Simulation summary

Formula, Symmetry, experimental value, Method, Result
GeP, Fm-3m, GeP (C2/m): formation enthalpy = -21 kJ/mol (298.15 K), r²SCAN, formation energy per atom 0.16 eV/atom
orthorhombic NaK3O, Cmcm, -, r²SCAN, formation energy per atom -0.69 eV/atom
monoclinic Bi7TaH2, C2/m, -, GGA-PBEsol, mass density 9.93 g/cc; formation energy with respect to competing phases 59 meV atom⁻¹; DOS at EF 0.20 per eV per atom
HfSiTe, P4/nmm, -, r²SCAN, shear modulus 33 GPa; modulus of elasticity in tension 79 GPa